DFT results

Crystal; Space group; Case; Theory; Remark; Result
monoclinic RbMgMnCl₆(100); #5; 13.0 Å thick; MS1; -; CBM depth below vacuum 5.9 eV
Mn2Pt6Ni; Fmmm; -; r2SCAN; not the ground state; "average DOS within approximately ±0.2 eV of the Fermi level 0.711 states/eV per atom; spin polarisation of the electronic states near the Fermi level 8.46 %; maximum local spin moment 3.987 μ_B"
Sc4SiTe3; I4/mmm; I substituting for Te (site 1 of 2), 1 in 15; r2SCAN; -; "unit-cell parameter a 5.769 angstrom; lattice constant c 11.78 angstrom; ⟨d⟩ from the doped site to its 6 NNs 3.107 angstrom; lattice volume change on a per-atom basis 0.458 %"
wolframite-type NiMoO₄; -; Pd replacing Mo (Pd_Mo), substituted fraction x = 1/4; LDA+U; -; "net magnetic moment of the simulation cell (spin only) 6 μ_B; maximum local spin moment 1.515 μ_B"
monoclinic Ca₂Ni₂Ga₃(100); #12; 4.5 Å thick; SG4; -; average DOS within approximately ±0.2 eV of the Fermi level 0.697 states/eV per atom
V3Mo2; R-3m; (11-20) surface, 8.5 Å film; HSE06; -; average DOS within approximately ±0.2 eV of the Fermi level 0.786 states/eV per atom
monoclinic Mg₂Zn₂S₃Te(010); #8; 4.0 Å thick; rev-vdW-DF2; doubtful: it includes the strain energy of another functional's geometry; E_surf 0.4 J/m2
Y2TeSe; P4mm; (110) surface, 5.8 Å film; LDA+SOC; -; E_surf 0.5 J/m2
tetragonal MnAuZn₆; #123; Pd replacing Au (Pd_Au), substituted fraction x = 1/4; PBEsol; -; "average DOS within approximately ±0.4 eV of the Fermi level 0.353 states/eV per atom; spin polarisation of the electronic states near the Fermi level -18.69 %; net magnetic moment of the simulation cell (spin only) 12.14 μ_B; maximum local spin moment 2.985 μ_B"
monoclinic BaSr₃Cu₂As₂O₂; #6; -; r2SCAN+rVV10; -; "hole conductivity effective mass (directional harmonic mean) 0.337 m_e; mixing enthalpy with respect to P21/m Ba₂CuAsO and P21/m Sr₂CuAsO 18.08 meV/atom"
monoclinic LiFePb₂O₆; #15; -; r2SCAN; not the ground state; net magnetization 0.5 Bohr magnetons per atom
Hf₂ZnN; -; slab model of the (112̄0) surface, thickness ≈ 10 Å, indices referred to the ordered cell, Mn substituted for the outermost Zn; HSE06; -; net magnetization 0.4 Bohr magnetons per atom